Computed values

We ran MEAM (force field) on Ag$_5$Cu (space group Amm2) and found that its mean atomic volume is 16.0 Å³/atom.

We ran PBEsol on a Mg atom occupying a Cu lattice site in ordered CuGa$_{0.5}$Al$_{0.5}$O$_2$ (space group P-3m1) (12.5% Mg) (remark: doubtful: the moment doesn't fit the electron count, so bands are partly filled on this k-mesh) and found that its total spin moment m$_s$ of the cell is 0.683 μB and its maximum spin magnetic moment on a single atom is 0.055 μB.

We ran HSE06 on a (11-20)-oriented BeZn$_2$SeTe$_2$ surface (space group P3m1) (6.1 Å film) and found that its mean nearest-neighbour distance is 2.394 Å, its height difference between the highest and lowest nuclei in the film is 4.751 Å and its shortest interatomic distance is 2.134 Å.

When a neutral S vacancy (next to 2 Bi and 1 La) in Rb2LaBiS4 (space group P2/m) (32-atom cell, from the pure elements) is calculated with SOGGA (remark: doubtful: it includes the strain energy of another functional's geometry), the formation enthalpy is 2.73 eV.

When a neutral missing Pb atom in KPbP (space group P6$_3$mc) (24-atom cell, from the pure elements) is calculated with SevenNet-0 (machine-learned potential), the formation enthalpy is 1.38 eV.

When the (100) surface of BaVAs2O8 (space group C2/m) (12.3 Å film) is calculated with r2SCAN, the calculated band gap is 0.00 eV.

When a (110)-oriented Cs$_2$Rh$_2$NiS$_4$ surface (space group Fmmm) (10.1 Å film) is calculated with LDA, the net spin moment is 0.00 μ_B/atom.

When a 2D sheet of TaPtSe$_3$Te (space group Cm) (2 layers) is calculated with LDA, the DOS within ~0.2 eV of E$_F$ is 0.567 states/eV per atom.

We ran v2-sregTM on a neutral missing Se atom (site 4 of 5) in ordered TaWSe$_{2.5}$Te$_{1.5}$ (space group P1) (24-atom cell) and found that its DOS within ~0.4 eV of E$_F$ is 0.389 states/eV per atom.

We ran r²SCAN+D3(BJ) on neutral Mg on the Al site (site 2 of 3) in Ca$_2$MgAu$_3$Al$_4$ (space group P-4m2) (30-atom cell, from the pure elements) and found that its formation enthalpy is 0.21 eV.

We ran HSE12 on the (100) surface of AlB2P2As (space group I-4m2) (8.6 Å film) (remark: doubtful: it includes the strain energy of another functional's geometry) and found that its E$_{surf}$ is 1.24 J m-2.

When a (10-10)-oriented MgPb$_2$Se$_3$ surface (space group P-3m1) (7.2 Å film) is calculated with SG4 (remark: doubtful: it includes the strain energy of another functional's geometry), the E$_{surf}$ is 0.47 J m-2.

We ran HSE06 on B substituting for C (next to 4 Hf and 2 Zr) in HfZr2C3 (space group I4/mmm) (1 in 15) and found that its DOS within ~0.4 eV of E$_F$ is 0.150 states/eV per atom.

We ran r²SCAN+rVV10 on a neutral missing Fe atom in YFeSi (space group P4/nmm) (24-atom cell) and found that its DOS within ~0.4 eV of E$_F$ is 0.770 states/eV per atom.

When a neutral Pd vacancy (site 1 of 4) in Pd9AuSn2 (space group P4/mmm) (24-atom cell, from the pure elements) is calculated with MS1 (remark: doubtful: it includes the strain energy of another functional's geometry), the formation enthalpy is 1.29 eV.

We ran PET-OMat-S (machine-learned potential) on a Ni atom occupying a Rh lattice site in Mg$_4$IrRhSn$_2$ (space group P-6m2) (1 in 4) and found that its energy of substitution is 0.82 eV.